First-principles data

MACE-MPA-0 (machine-learned potential) run on LiNbSe3 (space group P4mm, no. 99) finished: elastic constant C44 = 2.91 GPa
r2SCAN meta-GGA run on N7Sc4Y3 (space group C2/m, no. 12) finished: volume = 12.9 Å³ per atom
EAM (force field) run on L12 AgPt3, under biaxial strain of +1.5% in the (110) plane (remark: without LO-TO splitting) finished: highest zone-center phonon frequency = 191 cm⁻¹
PET-OMAD-S (machine-learned potential) run on ordered ZnTe0.75S0.25 (space group Cc, no. 9), P1 configuration, 42% heteroatomic pairs finished: transverse speed of sound in a polycrystal = 2.118 km/s, elastic Debye temperature = 238.9 K
HSE06 hybrid DFT run on InB3O6 (space group C2) finished: theoretical band gap = 4.97 eV
DFT (PBEsol) run on CrHO2 (space group Pm, no. 6) finished: largest spin moment on one atom = 2.700 μB
DFT-LDA run on CoMnNiPd (space group Pmm2, no. 25) finished: net magnetic moment = 1.28 μB per atom
DFT (PBEsol) run on AlCu2Pt (space group R3m, no. 160) finished: formation energy = -0.42 eV per atom